Computed values

an O vacancy with added N near the interface of orthorhombic Hf0.5Zr0.5O2(100) on amorphous Al2O3, 0.7 Å into the amorphous Al2O3 from interface 1 by hybrid DFT (HSE06) (remark: one site in one model; the defect moves or rebonds away from this site; includes a wider rearrangement of the stack; this method missed its lab check) -> (+2/+1) charge transition level above the VBM of orthorhombic Hf0.5Zr0.5O2 1.87 eV, (+1/-1) charge transition level above the VBM of orthorhombic Hf0.5Zr0.5O2 2.69 eV